With scalar-relativistic r2SCAN, we obtain for the scandium–manganese neutral-atom pair in isolation (lowest electronic state obtained, classical binary collision, repulsive part of the potential only, energy in the centre-of-mass frame) (remark: not checked against measurements) a σ_MT(E = 100 eV) of 2.88 Å², a σ_MT(E = 300 eV) of 1.78 Å², a σ_MT(E = 1000 eV) of 0.978 Å² and a σ_MT(E = 3000 eV) of 0.476 Å². With transition-state theory on rev-vdW-DF2//r2SCAN+rVV10, we obtain for the etch step Cl2(g) → Cl (on 1 Hf and 1 O) + Cl (on 1 Hf) (Cl2 breaking its Cl-Cl bond) on uncovered amorphous HfO2 surface (1.19 nm² surface cell) (remark: not checked against measurements; one patch of a glass that a learned potential made) a log10 of the rate constant (s⁻¹) from the adsorbed state at 25 °C of 10.7, a log10 of the rate constant (s⁻¹) from the adsorbed state at 250 °C of 11.3 and a log10 of the rate constant (s⁻¹) from the adsorbed state at 600 °C of 11.6. With HSE06, we obtain for a hydrogen interstitial defect in zircon (ZrSiO4) (lowest-energy structure on the migration pathway) (remark: not checked against measurements) a min eig(P_ij), elastic dipole tensor, q = +1, E_F − E_VBM = 0 (positive for expansion) of -0.6 eV, a median eigenvalue of P_ij for q = +1 and E_F = E_v (positive = lattice expansion) of 2.6 eV and an elastic dipole tensor, max. principal value (q = +1, E_F at VBM, > 0 for expansion) of 5.8 eV. Calculations on a fluorine dopant on a phosphorus site in zinc-blende BP (No. 216) with HSE06 yield a charge-state transition level (+/0) referenced to the VBM of 0.80 eV, a donor ionization energy (+/0) of 1.16 eV, an acceptor ionization energy (0/−) of 1.77 eV and a charge-state transition level (0/−) under the CBM of 0.20 eV. With LAK on r2SCAN geometries, we obtain for an O atom (bonded to 1 In, 2 Ga and 1 Zn; 3.36 Å from the defect) at interstitial H (charge -1; as a hydroxyl; nearest metals Zn at 2.5 Å, In at 2.7 Å, Ga at 2.7 Å, Ga at 2.9 Å and Ga at 3.0 Å) in non-crystalline In–Ga–Zn oxide with [In]:[Ga]:[Zn] = 2:1:2 (remark: such values missed their lab check; a learned potential made the glass; it may ionize in a larger cell; metals trap two of the electrons, and in HSE06 such forms are almost never as stable as charge +1; includes a lasting rearrangement of the glass) an oxygen-17 quadrupolar coupling C_Q of 4.93 MHz. With r2SCAN, we obtain for a germanium dopant on an aluminum site paired with a vacancy on the aluminum sublattice in aluminum nitride AlN (defect charge of -2) (remark: such values missed their lab check, which had only other elements) an aluminum 2p initial-state chemical shift in binding energy, referenced to the perfect lattice and averaged over the 2 atoms in the lower-valued of 2 distinct sets lying 2.7 Å from the centre of the defect of -1.18 eV, an aluminum 2p initial-state chemical shift in binding energy, referenced to the perfect lattice and averaged over the 2 atoms in the higher-valued of 2 distinct sets lying 2.7 Å from the centre of the defect of -1.06 eV, an Al 2p core-electron binding energy shift ΔCEBE referenced to defect-free bulk (initial-state model, mean of 2 atoms at a distance of 3.4 Å from the defect centre) of -1.36 eV, an Al 2p E_B(defective) − E_B(pristine) in the initial-state picture for an atom 3.8 Å from the defect centre of -1.22 eV, an Al 2p core-electron binding energy shift ΔCEBE referenced to defect-free bulk (initial-state model, mean of 2 atoms at a distance of 4.1 Å from the defect centre) of -1.35 eV and an Al 2p core-electron binding energy shift ΔCEBE referenced to defect-free bulk (initial-state model, mean of 2 atoms at a distance of 4.4 Å from the defect centre) of -1.20 eV. With r2SCAN, we obtain for an H atom (of a hydroxyl; nearest O at 0.970 and 2.75 Å; its O has In at 2.18 Å (which has 5 O), In at 2.23 Å (6 O), In at 2.52 Å (6 O)) at interstitial H (charge +1; as a hydroxyl; nearest metals In at 2.6 Å, In at 2.6 Å, In at 2.8 Å, Ga at 3.3 Å and In at 3.3 Å) in InGaZnO4 in the amorphous phase (remark: such values missed their lab check, which had only other elements; a learned potential made the glass) a ²H quadrupole coupling constant C_Q of 0.292 MHz and a quadrupole asymmetry parameter η of 0.06. Calculations on the gas-phase ion-pair formation e⁻ + MoCpBr → MoBr⁺ + Cp⁻ + e⁻ with CCSD(T)//ωB97X-D3(BJ) (remark: not checked against measurements) yield a thermochemical reaction threshold ΔE(0 K) of 10.28 eV. With transition-state theory on PBE0-D3(BJ), we obtain for the gas-phase reaction ZnH(SiH3) → Zn + SiH4 (remark: not checked against measurements) a log10 of the high-pressure-limit rate constant in s⁻¹ at 200 °C of -14.6, a log10 of the high-pressure-limit rate constant in s⁻¹ at 300 °C of -9.6 and a log10 of the high-pressure-limit rate constant in s⁻¹ at 400 °C of -6.1. With rev-vdW-DF2 on r2SCAN+rVV10 geometries, we obtain for one Ar atom in a-BN with sp² hybridization (most stable site in a single supercell, center 2.85 Å from the nearest unperturbed host atom, shortest guest–host distance d(Ar–B) = 3.09 Å) (remark: not checked against measurements; the glass is a bond-switching model; bonds of the glass change; counted from a lower form of the glass) an E(host + dissolved gas) − E(host) − E(free gas) of -0.17 eV. Calculations on the aqueous oxidation of the Si-Si bond of Si(SiH3)(OH)2-SiH3 (a cluster model of silicon) by HO2⁻ (3 further explicit waters, etchant at 1 mol/L, multistep oxidation) with PBE0-D3(BJ)/SMD//B3LYP-D4 (remark: this method missed its lab check) yield a Gibbs energy of activation at 25 °C taken as the largest increase from the reactants or any preceding minimum of 39.5 kJ mol⁻¹ and a log10 of the reaction rate per bond in 1/s from the Eyring equation at 25 °C with 1 M etchant of 5.9. With PBEsol on r2SCAN+rVV10 geometries, we obtain for Zn in place of Al at the 180° domain wall on (10-10) in wurtzite AlN (the zigzag inversion boundary IDB*, charge -1, one defect per 93 Å² of wall) (remark: not checked against measurements; uncorrected for its images' field, which can attract the wall) an E_b to the domain wall (positive if attractive) of 0.052 eV and an absolute difference in defect energy between the two domains of 0.000 eV. With rev-vdW-DF2, we obtain for BuSH adsorbed on bare CoSi2(111), ending in a Si-Co-Si trilayer (non-dissociative adsorption, θ = 0.91 nm⁻²) (remark: not checked against measurements) an adsorption energy (negative if bound) of -1.11 eV. Calculations on an O vacancy in amorphous In-Ga-Zn oxide (In:Ga:Zn = 3:2:1) (174-atom sample no. 7, Fermi level at the conduction band minimum, against ½O2) with r2SCAN (remark: a learned potential made the glass; not checked against measurements) yield a ΔE_f(min) + ΔE_m(long-range) for charge state +2 of 3.16 eV. With r2SCAN ΔSCF on HSE06 geometries, we obtain for a Si atom (bonded to 3 Si at 2.34 to 2.39 Å; 2.1 Å from the defect's centre; 6.7 Å into the Si from the interface) at a Si vacancy (charge -1; spin moment 1 μB; 6.7 Å into the Si from the interface) in a stack of SiO2 layer on the (110) surface of silicon (remark: atoms' shifts narrowly missed their lab check; one small model of the interface; the mean of any spin-split line; the frozen core made Si's shifts 12% too large in test molecules; not converged with the cell's size) a Si 2p binding energy shift with respect to the average in the interior of defect-free silicon of -1.16 eV. With LC-ωPBE-D3(BJ)/SMD//B3LYP-D4, we obtain for the aqueous oxidation of the Si-Ge bond of Si(OSiH3)3-GeH3 (a cluster model of SiGe under its native oxide) by HO2⁻ (3 further explicit waters, etchant at 1 mol/L, multistep oxidation) (remark: this method missed its lab check; ωB97M-V's barriers for Ge and SiGe are far above those from measured etch rates) a Gibbs energy of activation at 25 °C taken as the largest increase from the reactants or any preceding minimum of 61.3 kJ mol⁻¹ and a log10 of the reaction rate per bond in 1/s from the Eyring equation at 25 °C with 1 M etchant of 2.1. With ωB97M-V/SMD//B3LYP-D4 with no outer waters, we obtain for aqueous [TaOCl2(OH)3]²⁻ (distorted octahedral, singlet) an intrinsic atomic orbital (IAO) charge of the Ta atom of 1.75 e, a mean partial charge per chlorine ligand in the intrinsic atomic orbital basis of -0.70 e, an average intrinsic atomic orbital (IAO) charge per OH ligand of -0.51 e, an oxo oxygen partial charge from intrinsic atomic orbital analysis of -0.82 e and an intrinsic atomic orbital (IAO) charge of the most positive hydrogen of 0.385 e. Calculations on gaseous ClOF⁺ (doublet, cation of: fluorooxochlorine) with ωB97X-D3(BJ) yield a zero-point vibrational energy of 0.151 eV. With rev-vdW-DF2, we obtain for acac(ads) + H2O(ads) → Hacac(ads) + OH(ads) on Rh(211) (Hacac: acetylacetone (enol), acac: acetylacetonate) (remark: this method missed its lab check) an E_TS − E_IS, with the reactants adsorbed separately as the initial state of 0.26 eV. With PBEsol on rescaled r2SCAN geometries, we obtain for a free-standing 1.68 nm diameter [100] nanowire of Cu (Fm-3m) (69 atoms per repeat) a density of states at the Fermi level of 0.330 states/(eV atom). With PBE0-D3(BJ)//ωB97X-D3(BJ), we obtain for the gas-phase dissociation nacnac → CH3NC(CH3)CHCCH3 + NMe (parent molecule: the neutral radical of the N,N'-dimethyl-2,4-pentanediiminato ligand) (remark: not checked against measurements) a bond dissociation energy D_0 of 4.09 eV. With r2SCAN, we obtain for the halfway point of the 1/2[1-11](110) slip path in a random bcc Mo0.5Ti0.5 alloy (segregation not included) (remark: this method probably overstates the magnetism; rough) an out-of-plane expansion at the fault of 0.16 angstrom. With ωB97X-D3(BJ) (ωB97X-V for some structures), we obtain for the gas-phase reaction MoOF4 + SiH(OSiH3)3 → MoH(O)F3 + SiF(OSiH3)3 (second reactant: a molecular model of a hydride; surface modeled: silica) a molar activation entropy from infinitely separated reactants along the singlet reaction path at 1 bar and 298 K of -183.8 J/(mol K) and a ΔE_ZPE (singlet TS minus separated reactants) of 2.3 kJ mol⁻¹. Calculations on an isolated pair of neutral Nb and Ta atoms (lowest electronic state found, relative to the separate atoms) with scalar-relativistic MP2 (remark: not checked against measurements) yield an energy relative to the separated atoms at R = 0.9 Å of 349.4 eV and an energy relative to the separated atoms at R = 1 Å of 207.2 eV. Calculations on Bi at the Σ7 (321)[-111] symmetric tilt grain boundary in fcc Al (one solute atom per 1.19 nm²) with RPBE (remark: the same calculation in r2SCAN missed its lab check) yield an energy change on moving the solute from a substitutional site in bulk Al to the most stable segregation site of -1.06 eV. With LAK on r2SCAN geometries, we obtain for a Ga atom (neighbours O at 1.83, 1.85, 1.85 and 1.88 Å; nearest metal Ga at 3.08 Å; 5.22 Å from the defect) at an O vacancy (charge +1; the missing O was bonded to 3 In; nearest metals In at 2.0 Å, In at 2.1 Å, In at 2.5 Å, Ga at 3.4 Å and In at 3.4 Å) in indium gallium oxide (amorphous, 1 In per 1 Ga) (remark: not checked against measurements; a learned potential made the glass; the isotropic part lacks core polarization; this form is never the stable one in HSE06) a ⁶⁹Ga isotropic hyperfine coupling constant of 26.5 MHz, a ⁶⁹Ga hyperfine tensor principal component with the smallest absolute value of 24.9 MHz, a ⁶⁹Ga hyperfine tensor eigenvalue of second-largest magnitude of 25.1 MHz and a ⁶⁹Ga hyperfine tensor eigenvalue of greatest magnitude of 29.5 MHz. With ωB97M-V//ωB97X-D3(BJ), we obtain for the gas-phase dissociation Si(O)Me⁺ → SiO + CH3⁺ (remark: not checked against measurements) a ΔE_diss(0 K) of 2.50 eV. With ωB97M-V//r2SCAN+rVV10, we obtain for the reaction SiH2(g) + H* → SiH3* (insertion in a surface bond) at a surface Si atom on hydrogen-terminated Si(111) surface (1.15 nm² surface cell) (remark: not checked against measurements; a structure isn't fully relaxed) an energy of the product relative to the separated reactants of -2.71 eV. With r2SCAN + Boltzmann transport with electron-phonon scattering, we obtain for cubic LuTl3 intermetallic (No. 221) (remark: this method missed its lab check on Hall coefficients for a constant mean free path) a 295 K ordinary Hall coeff. (low field, − for electrons, + for holes) of -2.31 ×10⁻¹⁰ m³/C and a Hall mobility limited by electron-phonon scattering at T = 295 K of 13 cm²/(V s). Calculations on EtSH adsorbed on Ge(100)-(2×1), with one H on each dimer atom (non-dissociative adsorption, θ = 0.78 nm⁻²) with r2SCAN+rVV10 yield a shortest adsorbate-surface S(ads)···H(surf) contact (non-bonded) of 3.03 angstrom. With r2SCAN, we obtain for an O atom (bonded to 4 Zn; 2.59 Å from the defect) at interstitial H (charge -1; as a hydroxyl; nearest metals Zn at 2.4 Å, Zn at 2.4 Å, Zn at 2.6 Å, Zn at 2.8 Å and Zn at 2.9 Å) in amorphous In-Zn oxide (In:Zn = 1:5) (remark: such values missed their lab check; a learned potential made the glass; it may ionize in a larger cell; metals trap two of the electrons, and in HSE06 such forms are almost never as stable as charge +1; includes a lasting rearrangement of the glass) an oxygen-17 quadrupolar coupling C_Q of 2.77 MHz and a quadrupole asymmetry parameter η of 0.31. Calculations on an O atom (bonded to 1 In and 2 Ga; 3.08 Å from the defect) at an O vacancy holding one H (charge +1; as H on metal; the missing O was bonded to 1 In, 2 Ga and 1 Zn; nearest metals Zn at 1.9 Å, In at 2.0 Å, Ga at 2.4 Å, Ga at 2.9 Å and Ga at 3.2 Å) in non-crystalline In–Ga–Zn oxide with [In]:[Ga]:[Zn] = 1:2:1 with HSE06 on r2SCAN geometries (remark: such values missed their lab check; a learned potential made the glass; includes a lasting rearrangement of the glass) yield an oxygen-17 quadrupolar coupling C_Q of 5.92 MHz.